Computed values

At the r2SCAN-D4/SMD//B3LYP-D4 level, aqueous-phase Si–C scission by HF₂⁻ in the Si(OH)₂F-CH₂SiH₃ cluster model of SiC or SiCO (3 further explicit waters, etchant at 1 mol/L, associative path) (remark: this method missed its lab check) shows a largest free energy barrier at 25 °C measured from the reactants or any preceding minimum of 121.5 kJ/mol and a log10 of the per-bond transition state theory rate in s⁻¹ at 25 °C in 1 M etchant of -8.5.

According to LAK ΔSCF on r2SCAN geometries, a Ga atom (with a share of the trapped electrons; neighbours O at 1.84, 1.84 and 1.95 Å; nearest metal In at 2.68 Å; 1.63 Å from the defect) at an O vacancy (charge 0; the missing O was bonded to 1 In and 2 Ga; nearest metals In at 1.6 Å, Ga at 1.6 Å, Ga at 2.5 Å, Ga at 3.3 Å and Ga at 3.6 Å) in low-density amorphous structure of InGaZnO₄ at 4.75 grams per cubic centimetre (remark: not checked against measurements; a learned potential made the glass; includes a lasting rearrangement of the glass) has a gallium 2p core-level binding energy minus its mean value in the film without defects of -0.84 eV.

At the r2SCAN ΔSCF on HSE06 geometries level, a Si atom (bonded to 4 O at 1.57 to 1.70 Å; 2.1 Å from the defect's centre; 1.2 Å into the amorphous SiO2 from the interface) at an O vacancy with added 2 H (charge +4; 0.8 Å into the amorphous SiO2 from the interface) in a stack of a-SiO₂ on a-InGaZnO₄ (remark: atoms' shifts narrowly missed their lab check; one small model of the interface; includes a wider rearrangement of the stack; the passivant doesn't stay bonded at the defect; the frozen core made Si's shifts 12% too large in test molecules) shows a ΔEB(Si 2p) relative to the same atom in the defect-free system of 1.50 eV.

According to PBE0-D3(BJ)//ωB97X-D3(BJ), the gas-phase dissociative electron attachment e⁻ + Hf(EtCp)(NMe2)2 → Hf(NMe2)2⁻ + EtCp (remark: not checked against measurements) has a thermochemical threshold at 0 K of 4.14 eV.

According to r2SCAN-D4//ωB97X-D3(BJ), the dissociation of an isolated SeOCl₂ molecule into SeOCl and Cl⁻ upon capture of a free electron (remark: not checked against measurements) has a thermochemical threshold at 0 K of -1.30 eV.

According to r2SCAN+rVV10, adsorbed ZrCl₄ on β-Si₃N₄(0001) terminated with 6.0 F plus 6.0 NH per nm² (coverage 0.67 per nm², intact) (remark: not checked against measurements) has an electronic adsorption energy ΔE_ads, exothermic negative of -0.68 eV.

According to optB86b-vdW, an antiparallel bilayer of GaS in AbbA AccA stacking (sites lettered from the bottom, anions in capitals) (remark: not checked against measurements; sensitive to the choice of valence shells) has an energy relative to AbbA BaaB stacking of 63.59 meV per unit cell and a d_int (distance between the layers' facing atomic planes) of 3.717 Å.

At the harmonic transition-state theory on r2SCAN+rVV10//rev-vdW-DF2 level, the reaction Ru(EtCp)* + O* → Ru(cyclo[C(CHCH3)CHCHCHCH])* + OH* on Ru(10-11) (remark: the same calculation in rev-vdW-DF2 missed its lab check on barriers; the barrier may be too low, as DFT didn't follow the whole path) shows a log10 of the forward rate constant in s⁻¹ at 200 °C, per site at unit coverages of -2.3, a log10 of the forward rate constant in s⁻¹ at 300 °C, per site at unit coverages of 0.4, a log10 of the forward rate constant in s⁻¹ at 400 °C, per site at unit coverages of 2.3 and a log10 of the reverse rate constant in s⁻¹ at 300 °C, per site at unit coverages of 0.4.